Calculated properties

silicon (001) (clean, 2x1 reconstruction), band of the symmetric Ge-H stretch of GeH2 bonded to Ge (one mode per cell) at the reacting site after the step Ge2H6(g) → Ge2H5* + H* (at neighbouring atoms of two dimers in one row (bare Si and bare Si)), 2.4 nm² cell / DFT (PBEsol) (remark: not checked against measurements; the product may have lower forms) / infrared intensity (per cell, field normal to the surface): 17 km/mol
α-cristobalite SiO2(101) surface with 4.9 single silanol groups per nm², band of the Si-O stretch of O bonded to Hf and Si (mixed with the Hf-O stretch of O bonded to Hf and Si; one mode per cell) at the reacting site before the step O-HfCl3* + N2H4 → O-HfCl2(NHNH2)* + HCl (earlier: HfCl4 binds at O-H and loses Cl as HCl), 1.6 nm² cell / r2SCAN+rVV10 (remark: not checked against measurements) / infrared intensity (per cell, field normal to the surface): 350 km/mol